First-principles data

## FeAsO4 (iron(III) arsenate) in C2, No. 5
PBEsol results
average distance from the As site to its 4 nearest neighbors: 1.709 Å

## GaAsAl4N2P4 in Cm
HSE06 results
average distance from the As site to its 4 nearest neighbors: 2.422 Å